First-principles data

According to DFT (PBEsol), the (110) surface plane of MgRu$_2$Al$_3$ (P4/mmm) (8.7 Å thick layer) has a density of states within about 0.2 eV of the Fermi level of 0.545 states/eV per atom. According to HSE06 hybrid DFT, the (100) surface of LaBi3 (I4/mmm) (9.4 Å film) has a density of states within about 0.2 eV of the Fermi level of 0.479 states/eV per atom. At the r2SCAN meta-GGA level, the (110) surface plane of Mo$_5$Pt$_4$ (I4/mmm) (11.8 Å thick layer) shows a density of states within about 0.2 eV of the Fermi level of 0.994 states/eV per atom. At the MS-B86bl level, GdPt$_2$Ge$_2$ (P4/nmm) shows a density of states within about 0.2 eV of the Fermi level of 0.508 states/eV per atom, a spin polarisation near the Fermi level of -7.98 % and a largest spin moment on one atom of 6.886 μB. According to DFT (PBEsol), MnRhCoZn (F-43m) has a density of states within about 0.2 eV of the Fermi level of 0.984 states/eV per atom, a mean Fermi velocity of 1.719 10⁵ m/s, a spin polarisation near the Fermi level of 72.43 %, a shear modulus (Hill average) of 64.92 GPa, a Young's modulus (Hill average) of 176.6 GPa and an elastic constant C11 of 235.2 GPa. At the r2SCAN meta-GGA level, Au$_5$Cu$_4$Ge (P4/mmm) shows a density of states within about 0.2 eV of the Fermi level of 0.291 states/eV per atom. At the HSEsol level, the (110) surface of MnAu4Ag (P4/mmm) (9.5 Å film) (remark: not the ground state) shows a density of states within about 0.2 eV of the Fermi level of 0.316 states/eV per atom, a spin polarisation near the Fermi level of -4.11 % and a largest spin moment on one atom of 4.614 μB. At the mTASK level, the (100) surface plane of Ta$_3$Pd (Cmmm) (10.3 Å thick layer) shows a density of states within about 0.2 eV of the Fermi level of 0.859 states/eV per atom. At the r²SCAN+rVV10 level, the (100) surface plane of SrPdAuAs$_2$ (P4/nmm) (8.9 Å thick layer) shows a density of states within about 0.2 eV of the Fermi level of 0.375 states/eV per atom. According to rev-vdW-DF2, a two-dimensional crystal of 2H-TaS$_2$ (P6$_3$/mmc) (4 ML) (remark: doubtful: the average over energy may be far from the value at the Fermi level itself, and can even change the other way) has a density of states within about 0.2 eV of the Fermi level of 0.791 states/eV per atom. According to HSE06 hybrid DFT, the (10-10) surface plane of Mn$_2$Fe$_3$Al$_4$ (P-3m1) (3.5 Å thick layer) has a density of states within about 0.2 eV of the Fermi level of 0.298 states/eV per atom, a spin polarisation near the Fermi level of 13.87 % and a largest spin moment on one atom of 4.010 μB. According to DFT-LDA, Ti$_4$Rh$_5$Al (P4/mmm) has a density of states within about 0.2 eV of the Fermi level of 0.973 states/eV per atom.